SOGGA predicts that a v_Sb (q = 0) center (site 3 of 3) in In6AlSb7 (R3) (42-atom simulation cell, with respect to the elemental phases) (remark: doubtful: it includes the strain energy of another functional's geometry) has a formation energy of 2.67 eV.

vdW-DF-cx predicts that a Nb_Ta center in TaIr (I41/amd) (on 1 of 18 sublattice sites) (remark: doubtful: it includes the strain energy of another functional's geometry) has a substitutional energy of 0.13 eV.

DFT-LDA gives Ag4InSnSb2 (Pmm2) a density of states within about 0.4 eV of the Fermi energy of 0.378 states/eV per atom.

DFT-LDA gives a sheet of Ni5GeS2 (I4/mmm) (1 layer) a vacuum work function of 5.34 eV.

rVV10 gives an isolated sheet of Pt3TeS4Se (R3) (1L nanosheet) a calculated lowest direct bandgap of 1.481 eV.

HSE06 hybrid DFT gives the Zr3RhPd2Al3 (10-10) surface (P-62m) (6.2 Å thick film) (remark: doubtful: it includes the strain energy of another functional's geometry) a surface energy γ of 2.04 J/m².

HSE06 hybrid DFT predicts that the (001) surface of NaFeGe2O6 (C2/c) (5.3 Å film) (remark: not the ground state) has a total magnetic moment per atom of 0.50 μB/atom.

AM05 predicts that a Cl_S center in Pd3S4 (Fd-3m) (on 1 of 32 sublattice sites) has a density of states within about 0.4 eV of the Fermi energy of 0.473 states/eV per atom.

r2SCAN+SOC predicts that the (100) surface of SrScHfPt2 (I-4m2) (4.5 Å film) has a density of states within about 0.2 eV of the Fermi energy of 0.969 states/eV per atom.

r2SCAN+rVV10 gives NbSe2 (P63/mmc) an a-axis lattice constant of 3.477 angstrom and a c-axis length of 25.10 angstrom. Measurements on it find a = 3.44, c = 25.24 Å (4H, phase reported at Nb excess x 0.05-0.17).

vdW-DF gives a Mn_Rh center in CrRh2Se4 (P-1) (on 1 of 8 sublattice sites) (remark: doubtful: it includes the strain energy of another functional's geometry) a substitutional energy of -0.58 eV.

HSE06 hybrid DFT gives Ti2Pd2InGa (P-6m2) a density of states within about 0.4 eV of the Fermi energy of 0.510 states/eV per atom.

HSE06 hybrid DFT gives Ag substituting for Pd (5-fold site) in La2Pd3InSi4 (P-4m2) (1 in 12) a substitutional energy of 2.17 eV.

r2SCAN+rVV10 predicts that a S_Mg (q = 0) center in Mg2CrCo3S8 (R-3m) (28-atom simulation cell, with respect to the elemental phases) (remark: not the ground state) has a formation energy of 4.44 eV.

SCAN+rVV10 gives Sn substituting for Al in Mo3Al2C (P4132) (1 in 16) (remark: doubtful: it includes the strain energy of another functional's geometry) a substitutional energy of 1.22 eV.

mBEEF predicts that the (100) surface of AuSnBi2 (Pmmn) (3.9 Å film) has a vacuum work function of 4.44 eV.

DFT-LDA predicts that the CsRbLa2O4 (11-20) surface (P-6m2) (7.4 Å thick film) has an electron affinity χ of 1.18 eV.

r2SCAN meta-GGA predicts that the TiNbVIr (110) surface (F-43m) (8.7 Å thick film) has a mean NN distance of 2.567 angstrom, a separation of the film's two opposite outermost atomic planes of 6.897 angstrom and a minimum distance between any two atoms of 2.471 angstrom.

r2SCAN meta-GGA gives the AuAgSn2 (001) surface (P21/m) (14.1 Å thick film) (remark: doubtful) a density of states within about 0.2 eV of the Fermi energy of 0.352 states/eV per atom.

PET-OMAD-S (machine-learned potential) predicts that the Cs2PdS2 (100) surface (Cmc21) (7.4 Å thick film) has a surface energy γ of 0.58 J/m².

r2SCAN+D3(BJ) predicts that K2PdF3Br (Amm2) (remark: doubtful) has an effective mass of electrons of 1.20 mₑ.

HSEsol gives the BaRh2Zn (11-20) surface (R-3m) (4.4 Å thick film) (remark: doubtful: it includes the strain energy of another functional's geometry) a surface energy γ of 1.16 J/m².

HISS+SOC gives the TaNbSi (110) surface (Fmmm) (8.8 Å thick film) a calculated E_g of 0.00 eV.

evGW0@r2SCAN predicts that Sn2S3Se (C2) has a calculated largest energy gap near the Fermi level of 3.204 eV and a calculated energy gap between occupied and unoccupied states of 3.204 eV.